First-principles data

| Crystal | Space group | Case | Functional | γ_surf [J/m²] |
|---|---|---|---|---|
| intermetallic Fe2Rh | I4/mmm, No. 139 | (213) facet | r²SCAN | 2.57 |